| crystal | system | functional | remark | segregation energy from a substitutional site in bulk Mo (negative if bound) (most stable site) [eV] |
|---|---|---|---|---|
| Bi at the Σ11 (332)[1-10] symmetric tilt grain boundary in bcc Mo | one solute atom per 0.93 nm² | RPBE | the same calculation in r2SCAN missed its lab check | -1.39 |